r2SCAN on HSE06 geometries predicts that a Fe–As defect pair (FeGa–AsN) in wurtzite gallium nitride (charge 0, spin 5/2, about C3v symmetry, nucleus: Ga with 4 N at 1.94 to 1.96 Å, 3.22 Å from the atom with the most spin, mean of 6 alike) has a quadrupole coupling eQVzz/h of ⁶⁹Ga of 5.37 MHz and a net spin on the atom (in its Voronoi cell) of 0.010 electrons.